rVV10 predicts that bismuth(III) bromide (C2/m, No. 12) has a lowest zone-centre optic mode frequency (negative when imaginary) of 33.34 cm-1.
DFT-PBEsol gives CaGeZn$_{3}$ (I4mm, No. 107) a lowest zone-centre optic mode frequency (negative when imaginary) of 81.98 cm-1, a basal-plane resistivity due to electron-phonon scattering at room temperature of 12.71 uOhm cm, a phonon resistivity ρ$_{ph}$ parallel to c at room temperature of 11.86 uOhm cm, an EPC constant λ of 0.344 and an electron MFP at room temperature of 12.35 nm.